{"compound": "tetragonal Nb2FeNaO6", "space_group": "P4/mmm", "method": "LAK", "mean density of states in a window of roughly ±0.2 eV centred on E_F [states/eV per atom]": 0.351, "near-E_F spin polarization [%]": -57.27, "largest on-site spin moment [μ_B]": 3.299}
{"compound": "orthorhombic ZnPtSr", "space_group": "Ima2", "system": "(001)-plane biaxial strain: +0.8%", "method": "DFT-LDA", "mean density of states in a window of roughly ±0.2 eV centred on E_F [states/eV per atom]": 0.417}
{"compound": "rhombohedral Si2CGe", "space_group": "R3m", "system": "+1.5% axial strain along [11-20] at fixed cross-section", "method": "GFN1-xTB (tight binding)", "mean density of states in a window of roughly ±0.2 eV centred on E_F [states/eV per atom]": 0.105, "elastic strain energy [meV per atom]": 1.816, "axial stress under uniaxial loading (tensile positive) [GPa]": 2.440}
{"compound": "rhombohedral NiCoTiSi3", "space_group": "R3m", "system": "+2% biaxial (0001) strain at constant perpendicular cell length", "method": "revPBE", "mean density of states in a window of roughly ±0.2 eV centred on E_F [states/eV per atom]": 0.457}
{"compound": "orthorhombic Sn4Ta3Zr3", "space_group": "Amm2", "system": "cell parameters taken from Zr3Ta3Pb4", "method": "GGA-PBE", "mean density of states in a window of roughly ±0.2 eV centred on E_F [states/eV per atom]": 0.503}
{"compound": "As", "space_group": "Pm-3m", "method": "DFT-LDA", "remark": "doubtful", "mean density of states in a window of roughly ±0.2 eV centred on E_F [states/eV per atom]": 0.395}
{"compound": "SrLaCuO4", "space_group": "I4mm", "method": "DFT-LDA", "mean density of states in a window of roughly ±0.2 eV centred on E_F [states/eV per atom]": 0.246}
{"compound": "monoclinic Ni3PdGe2Si2", "space_group": "Pm", "system": "(001)-plane biaxial strain: +2%", "method": "GGA-PBE", "mean density of states in a window of roughly ±0.2 eV centred on E_F [states/eV per atom]": 0.318, "elastic strain energy [meV per atom]": 5.466, "average in-plane normal stress (+ tensile, − compressive) [GPa]": 3.299}
{"compound": "WCrSi4", "space_group": "Cmmm", "system": "-0.8% biaxial strain in the (001) plane", "method": "BLYP", "mean density of states in a window of roughly ±0.2 eV centred on E_F [states/eV per atom]": 0.091}
{"compound": "VMo2CrN4", "space_group": "P-6m2", "system": "+1.8% shear strain between [11-20] and [0001]", "method": "GGA-PBE", "mean density of states in a window of roughly ±0.2 eV centred on E_F [states/eV per atom]": 0.467}
{"compound": "tetragonal Cr2CaSrO4", "space_group": "I4/mmm", "method": "PBE+U", "remark": "not the ground state", "mean density of states in a window of roughly ±0.2 eV centred on E_F [states/eV per atom]": 0.054, "near-E_F spin polarization [%]": 50.59, "largest on-site spin moment [μ_B]": 3.607}
{"compound": "cubic Hf4CN3", "space_group": "Pm-3m", "system": "(001)-plane biaxial strain: -1%", "method": "r2SCAN meta-GGA", "mean density of states in a window of roughly ±0.2 eV centred on E_F [states/eV per atom]": 0.254, "elastic strain energy [meV per atom]": 5.318, "average in-plane normal stress (+ tensile, − compressive) [GPa]": -7.176}
{"compound": "MgCu2-type Pd2Ba", "system": "+2.4% biaxial (001) strain at constant perpendicular cell length", "method": "DFT-LDA", "remark": "doubtful", "mean density of states in a window of roughly ±0.2 eV centred on E_F [states/eV per atom]": 0.252}
{"compound": "hexagonal hafnium mononitride", "space_group": "P6_3/mmc", "method": "PW91", "mean density of states in a window of roughly ±0.2 eV centred on E_F [states/eV per atom]": 0.263, "mean Fermi velocity ⟨v_F⟩ [10⁵ m/s]": 4.942}
{"compound": "tetragonal Zr2NSe", "space_group": "P4/mmm", "system": "cell parameters taken from Zr2NS", "method": "GGA-PBEsol", "mean density of states in a window of roughly ±0.2 eV centred on E_F [states/eV per atom]": 0.536, "mean Fermi velocity ⟨v_F⟩ [10⁵ m/s]": 7.734}
{"compound": "cubic In3Lu", "space_group": "Pm-3m", "method": "GGA-PBEsol", "mean density of states in a window of roughly ±0.2 eV centred on E_F [states/eV per atom]": 0.421, "arithmetic mean of the Voigt and Reuss shear moduli [GPa]": 28.67, "Young's modulus (Voigt–Reuss–Hill average) [GPa]": 74.75, "C11 [GPa]": 98.65, "C12 [GPa]": 45.77, "C44 [GPa]": 30.27}